Simulation summary

monoclinic BaB₂Se₄ (space group #9)
functional: PBE
mass density: 4.40 g/cm^3
formation energy with respect to competing phases: -18 meV atom⁻¹
cohesion energy: 4.28 eV atom⁻¹

KMoCl4 (space group P-1)
functional: r2SCAN+rVV10
mass density: 3.15 g/cm^3
cohesion energy: 3.65 eV atom⁻¹

monoclinic U₂Ce₃O₈N₂ (space group #12)
functional: r2SCAN+U
mass density: 8.69 g/cm^3
formation energy with respect to competing phases: 61 meV atom⁻¹
DOS(EF): 0.34 per eV per atom

HfSn(PO4)2 (space group C2), no spin
functional: PBE
mass density: 4.10 g/cm^3
cohesion energy: 5.89 eV atom⁻¹

BaTiSe3 (space group P63mc)
functional: r2SCAN+rVV10
mass density: 5.42 g/cm^3
formation energy with respect to competing phases: 2 meV atom⁻¹
cohesion energy: 4.82 eV atom⁻¹

orthorhombic Zr₂ThO₆ (space group #59)
functional: r2SCAN
mass density: 7.57 g/cm^3
cohesion energy: 7.61 eV atom⁻¹

monoclinic La₂ICl₂ (space group #12)
functional: r2SCAN+rVV10
mass density: 4.78 g/cm^3
formation energy with respect to competing phases: 71 meV atom⁻¹
cohesion energy: 4.49 eV atom⁻¹

rhombohedral HoCsS₂ (space group #166)
functional: r2SCAN
mass density: 5.23 g/cm^3
formation energy with respect to competing phases: -80 meV atom⁻¹

orthorhombic PbNdSb₃ (space group #39)
functional: r2SCAN+rVV10
mass density: 7.87 g/cm^3
formation energy with respect to competing phases: 34 meV atom⁻¹
DOS(EF): 0.33 per eV per atom

tetragonal ordered Li₄Sn₀.₅Si₀.₅ (space group #88)
functional: r2SCAN
mass density: 2.00 g/cm^3
formation energy with respect to competing phases: 25 meV atom⁻¹
cohesion energy: 2.35 eV atom⁻¹
DOS(EF): 0.13 per eV per atom

NaOH·2H2O (space group P-1)
functional: r2SCAN+rVV10
mass density: 1.69 g/cm^3
formation energy with respect to competing phases: 12 meV atom⁻¹
cohesion energy: 3.59 eV atom⁻¹

CoPtO4 (space group Pmn21)
functional: r2SCAN
mass density: 9.13 g/cm^3
formation energy with respect to competing phases: 30 meV atom⁻¹
cohesion energy: 4.47 eV atom⁻¹
DOS(EF): 0.28 per eV per atom

pyrochlore iron(III) fluoride
functional: r2SCAN+U+rVV10
mass density: 2.72 g/cm^3
formation energy with respect to competing phases: 52 meV atom⁻¹
experiment: FeF3 (hexagonal): density 3.52 g/cm³

β-iron monoboride (space group #62)
functional: r2SCAN
mass density: 6.81 g/cm^3
formation energy with respect to competing phases: 20 meV atom⁻¹
DOS(EF): 0.42 per eV per atom
experiment: density 6.73 g/cm³ (orthorhombic, theoretical density)

hexagonal magnesium silicide (Mg₂Si) (space group #180)
functional: PBE
mass density: 2.15 g/cm^3
cohesion energy: 2.53 eV atom⁻¹
DOS(EF): 0.48 per eV per atom
experiment: Mg2Si (Fm-3m): density 1.99 g/cm³ (300 K)

orthorhombic Si₂O₃(OH)₂·2H₂O (space group #33)
functional: r2SCAN+rVV10
mass density: 1.65 g/cm^3
formation energy with respect to competing phases: 29 meV atom⁻¹
cohesion energy: 4.74 eV atom⁻¹

orthorhombic CoNiCl₄ (space group #74)
functional: r2SCAN+U+rVV10
mass density: 3.54 g/cm^3
formation energy with respect to competing phases: 6 meV atom⁻¹

WOs2Rh2 (space group P63/mmc)
functional: r2SCAN
mass density: 17.96 g/cm^3
cohesion energy: 7.04 eV atom⁻¹
DOS(EF): 0.86 per eV per atom

Ca2LaF7 (space group Imm2)
functional: r2SCAN
mass density: 4.43 g/cm^3
formation energy with respect to competing phases: 65 meV atom⁻¹
cohesion energy: 5.71 eV atom⁻¹

rhombohedral ZrBH (space group #166)
functional: PBE
mass density: 5.88 g/cm^3
formation energy with respect to competing phases: 9 meV atom⁻¹
cohesion energy: 5.69 eV atom⁻¹
DOS(EF): 0.13 per eV per atom

orthorhombic SiPH₆I (space group #36)
functional: r2SCAN+D4
mass density: 2.12 g/cm^3

Rb3ScAs2O6 (space group P-3m1)
functional: r2SCAN
mass density: 4.30 g/cm^3
formation energy with respect to competing phases: 1 meV atom⁻¹
cohesion energy: 4.56 eV atom⁻¹

Zn2(PO4)(OH) (space group P-1)
functional: PBE
mass density: 3.94 g/cm^3
formation energy with respect to competing phases: 2 meV atom⁻¹
cohesion energy: 4.34 eV atom⁻¹
experiment: density 4.11 g/cm³ (tarbuttite, calculated from X-ray cell)

cryolite-type sodium hexafluoroscandate
functional: r2SCAN
mass density: 2.93 g/cm^3
cohesion energy: 4.77 eV atom⁻¹
experiment: density 2.87 g/cm³ (β, X-ray density, X-ray diffraction)